DFT results

Crystal	Case	Method	Remark	Harmonic vibrational wavenumber ν̃ [1/cm]
low-cristobalite SiO2(101) (single-silanol coverage: 4.9 nm⁻²)	band of the antisymmetric In-C stretch of CH3 bonded to In (one mode per cell) at the reacting site after the step Hf-O-H* + InMe3 → Hf-O-InMe2* + CH4 (earlier: HfCl4 binds at O-H and loses Cl as HCl, then H2O replaces the grafted group's Cl with OH, releasing HCl (three times)), 1.6 nm² cell	DFT-PBEsol	such values missed their lab check in r2SCAN+rVV10; noisy force constants; the product may have lower forms	534